- clean Ru(0001), reaction Co(CO)3(NO) → Co(CO)2(NO)* + CO* at a full inhibitor layer of (dimethylamino)trimethylsilane (bound by SiMe3(NMe2) → SiC5H14N* + ½ H2; 1.9 per nm²), 1.57 nm² supercell: r2SCAN+rVV10 (remark: the inhibitors move aside, over an unknown barrier) atoms-in-molecules (AIM) charge of the reacting Ru atom at the transition state 0.23 e, atoms-in-molecules (AIM) charge of the reacting Co atom at the transition state 0.64 e, atoms-in-molecules (AIM) charge of the reacting C atom at the transition state 0.47 e